Simulation summary

Mn-Co compound Mn3Co (Cmcm), (221) surface plane
functional: r2SCAN meta-GGA
specific surface energy: 1.98 J/m^2

Ca8N5 (F-43m)
functional: r2SCAN meta-GGA
remark: the magnetic order is undecided
maximum on-site magnetic moment: 0.15 Bohr magnetons
saturation magnetisation μ_0M_s: 0.04 T

Ta8Os (I4/mmm)
functional: Eliashberg theory (on r2SCAN's linear response, with PBEsol's spin-orbit correction)
superconducting coherence length in the clean limit: 151.6 nm
product λ⟨ω²⟩ of EPC constant and mean square phonon frequency in r2SCAN, with any SOC correction: 151 meV²
logarithmic average phonon frequency ω_log in r2SCAN, including any spin-orbit correction: 13.6 meV

CuCo2P2O8 (P21/c), temperature: 300
functional: Boltzmann equation in PET-OMat, on a structure that the potential relaxed and DFT didn't
remark: without scattering by spins
lattice thermal conductivity κb at 300 K from BTE calculations with an ML potential: 1.55 W/m·K
κL along c at 300 K (MLIP-BTE): 2.56 W/m·K